First-principles data

Within DD-r2SCANH, In2AlGaS4 (space group Cm, #8) (-0.5% biaxial strain in the (010) plane) is found to have a calculated E_g^dir of 2.165 eV.
Within PET-OMAD-S+D3(BJ) (machine-learned potential), HgGaAlTeSe3 (space group P1, #1) is found to have a bulk elastic modulus of 39 GPa.